Computed values

DFT-r2SCAN predicts that MnNi4Ga3 (P4/mmm, #123) has a spin polarization P of the electric current (P < 0 for minority spin) of 0.00 %, a minimum plasma energy ħω_p over all directions of 2.88 eV, a largest principal plasma frequency of 5.20 eV, a resistivity–mean free path product of 10.9 10⁻¹⁶ Ω m², a ρ × λ (best axis) of 8.5 10⁻¹⁶ Ω m² and a resistivity × electron MFP, worst axis of 25.2 10⁻¹⁶ Ω m². DFT-r2SCAN predicts that Zr2CuAl5 (I4/mmm, #139) has a spin polarization P of the electric current (P < 0 for minority spin) of 0.00 %, a minimum plasma energy ħω_p over all directions of 4.31 eV, a largest principal plasma frequency of 4.69 eV, a resistivity–mean free path product of 17.9 10⁻¹⁶ Ω m², a ρ × λ (best axis) of 16.3 10⁻¹⁶ Ω m² and a resistivity × electron MFP, worst axis of 18.8 10⁻¹⁶ Ω m². DFT-r2SCAN gives HoIrSn (P-62m, #189) a spin polarization P of the electric current (P < 0 for minority spin) of 0.00 %, a minimum plasma energy ħω_p over all directions of 2.89 eV, a largest principal plasma frequency of 4.28 eV, a resistivity–mean free path product of 18.3 10⁻¹⁶ Ω m², a ρ × λ (best axis) of 11.5 10⁻¹⁶ Ω m² and a resistivity × electron MFP, worst axis of 26.1 10⁻¹⁶ Ω m². DFT-r2SCAN gives MnCo8 (I4/mmm, #139) a spin polarization P of the electric current (P < 0 for minority spin) of 71 %, a minimum plasma energy ħω_p over all directions of 6.14 eV, a largest principal plasma frequency of 6.49 eV, a resistivity–mean free path product of 9.0 10⁻¹⁶ Ω m², a ρ × λ (best axis) of 6.9 10⁻¹⁶ Ω m² and a resistivity × electron MFP, worst axis of 10.7 10⁻¹⁶ Ω m². DFT-r2SCAN gives CoCu3Al4 (Im-3m, #229) a spin polarization P of the electric current (P < 0 for minority spin) of 0.00 %, a minimum plasma energy ħω_p over all directions of 5.81 eV, a largest principal plasma frequency of 5.81 eV, a resistivity–mean free path product of 11.6 10⁻¹⁶ Ω m², a ρ × λ (best axis) of 11.6 10⁻¹⁶ Ω m² and a resistivity × electron MFP, worst axis of 11.6 10⁻¹⁶ Ω m². DFT-r2SCAN gives Fe3Co4Ge2 (P-3m1, #164) a spin polarization P of the electric current (P < 0 for minority spin) of 89 %, a minimum plasma energy ħω_p over all directions of 5.11 eV, a largest principal plasma frequency of 5.79 eV, a resistivity–mean free path product of 11.8 10⁻¹⁶ Ω m², a ρ × λ (best axis) of 10.8 10⁻¹⁶ Ω m² and a resistivity × electron MFP, worst axis of 14.5 10⁻¹⁶ Ω m². DFT-r2SCAN predicts that Cr3Ni12Zn (P4/mmm, #123) has a spin polarization P of the electric current (P < 0 for minority spin) of 15 %, a minimum plasma energy ħω_p over all directions of 2.60 eV, a largest principal plasma frequency of 3.74 eV, a resistivity–mean free path product of 11.1 10⁻¹⁶ Ω m², a ρ × λ (best axis) of 9.5 10⁻¹⁶ Ω m² and a resistivity × electron MFP, worst axis of 16.4 10⁻¹⁶ Ω m². DFT-r2SCAN gives CaMn4Al8 (I4/mmm, #139) a spin polarization P of the electric current (P < 0 for minority spin) of 0.00 %, a minimum plasma energy ħω_p over all directions of 1.60 eV, a largest principal plasma frequency of 1.69 eV, a resistivity–mean free path product of 38.3 10⁻¹⁶ Ω m², a ρ × λ (best axis) of 37.4 10⁻¹⁶ Ω m² and a resistivity × electron MFP, worst axis of 40.2 10⁻¹⁶ Ω m².